crystal	case	method	remark	result
H-terminated Si(100)-(2×1) (one H per dimer atom)	etch step (*Si)2(*SiH)SiF + HF(g) → (*Si)(*SiH)SiF2 + *SiH (HF breaking the Si-Si back bond; biaxially strained by -2%), 1.14 nm² surface cell	transition-state theory on HSE06-D3(BJ)//r2SCAN+rVV10	r2SCAN+rVV10 missed its lab check on barriers	base-10 logarithm of the reaction rate in s⁻¹ per unoccupied site, starting from the gaseous reactant at 1 Torr and 25 °C -19.8; base-10 logarithm of the reaction rate in s⁻¹ per unoccupied site, starting from the gaseous reactant at 1 Torr and 250 °C -10.0; base-10 logarithm of the reaction rate in s⁻¹ per unoccupied site, starting from the gaseous reactant at 1 Torr and 600 °C -4.6; log10 of the rate constant in s⁻¹ for reaction from the adsorbed state at 25 °C -14.8; log10 of the rate constant in s⁻¹ for reaction from the adsorbed state at 250 °C -3.1; log10 of the rate constant in s⁻¹ for reaction from the adsorbed state at 600 °C 3.2
α-cristobalite SiO2(101) with 4.9 single silanols per nm²	reaction O-SiH2(NEt2)* + NH2 → O-SiH(NEt2)* + NH3 (hydrogen abstraction by a radical; following O-H* + SiH2(NEt2)2 → O-SiH2(NEt2)* + HNEt2; the grafted Si is bonded to one O of the surface), 1.63 nm² cell	transition-state theory on HSE06-D3(BJ)//r2SCAN+rVV10 with a ωB97M-V cluster correction	not checked against measurements; depends by tenths of an eV on whether the radical is hydrogen-bonded; depends on whether the radical takes a hydrogen bond	base-10 logarithm of the forward reaction rate (s⁻¹ per vacant site) for the gaseous reactant at 1 Torr and 100 °C 3.3; base-10 logarithm of the forward reaction rate (s⁻¹ per vacant site) for the gaseous reactant at 1 Torr and 200 °C 3.0; base-10 logarithm of the forward reaction rate (s⁻¹ per vacant site) for the gaseous reactant at 1 Torr and 300 °C 2.9; base-10 logarithm of the forward reaction rate (s⁻¹ per vacant site) for the gaseous reactant at 1 Torr and 400 °C 2.8; log10 of the rate constant (s⁻¹) for reaction from the adsorbed state at 100 °C 9.1; log10 of the rate constant (s⁻¹) for reaction from the adsorbed state at 200 °C 9.7
2×1-reconstructed Si0.5Ge0.5(100) surface, one H per dimer atom	etch step (*Ge)2(*SiH)GeH + HCl(g) → (*Ge)2(*SiH)GeCl + H2(g) (HCl replacing H), 1.22 nm² surface cell	transition-state theory on r2SCAN+rVV10	this method missed its lab check on barriers; one random arrangement of the alloy	log10 of the rate per vacant site in s⁻¹ for barrier crossing from the gas phase, 1 Torr and 25 °C -12.9; log10 of the rate per vacant site in s⁻¹ for barrier crossing from the gas phase, 1 Torr and 250 °C -5.8; log10 of the rate per vacant site in s⁻¹ for barrier crossing from the gas phase, 1 Torr and 600 °C -1.9; log10 of the rate constant (s⁻¹) from the adsorbed state at 25 °C -6.6; log10 of the rate constant (s⁻¹) from the adsorbed state at 250 °C 1.6
Cl/Ge(001)-(2×1), Cl-covered everywhere but the reaction site	reaction Ge2H6(g) → GeH3* + GeH3* (dissociative adsorption) at the two atoms of one dimer (bare Ge and bare Ge), 2.56 nm² surface cell	transition-state theory on HSE06-D3(BJ)//r2SCAN+rVV10 with a ωB97M-V cluster correction	r2SCAN+rVV10 missed its lab check on barriers; a lower path may exist	log₁₀ of the rate of crossing the barrier from the gas, per free site, in s⁻¹, at p = 1 Torr and T = 300 °C -1.8; log₁₀ of the rate of crossing the barrier from the gas, per free site, in s⁻¹, at p = 1 Torr and T = 400 °C -1.3; log₁₀ of the rate of crossing the barrier from the gas, per free site, in s⁻¹, at p = 1 Torr and T = 500 °C -0.9; log10 of the rate constant in s⁻¹ from the adsorbed state at 300 °C 1.8; log10 of the rate constant in s⁻¹ from the adsorbed state at 400 °C 3.4; log10 of the rate constant in s⁻¹ from the adsorbed state at 500 °C 4.6